Calculations on a Zn atom (bonded to 4 O; 3.62 Å from the defect) at an O vacancy holding one H (charge -1; as H on metal; the missing O was bonded to 2 Ga and 1 Zn; nearest metals Ga at 1.4 Å, Ga at 1.6 Å, Zn at 1.7 Å, Zn at 3.2 Å and Zn at 3.3 Å) in amorphous gallium-zinc oxide (1:5 Ga:Zn) with HSE06 on r2SCAN geometries (remark: such values missed their lab check; a learned potential made the glass; it may ionize in a larger cell; metals trap two of the electrons, and in HSE06 such forms are almost never as stable as charge +1) yield a ⁶⁷Zn C_Q of 22.3 MHz.
With DFT (r2SCAN), we obtain for a Zn atom (bonded to 4 O at 1.95 to 2.08 Å) in amorphous gallium-zinc oxide (1:2 Ga:Zn) (undefected host, quenched structure no. 7) (remark: such values missed their lab check; a learned potential made the glass; the sign means little, as η is near 1) a ⁶⁷Zn C_Q of 14.5 MHz and a η (EFG) of 0.95.